Simulation summary

LDA predicts that hexagonal TaCuS2 (space group #186) ((0001) in-plane biaxial strain of +3%, no out-of-plane cell relaxation) (remark: doubtful) has a density of states within about 0.2 eV of the Fermi energy of 0.050 states/eV per atom.
HSE06@PBE predicts that rhombohedral Li2NbBiO6 (space group #148) ((0001) plane strained biaxially by +0.8%) has a theoretical electronic band gap of 2.94 eV.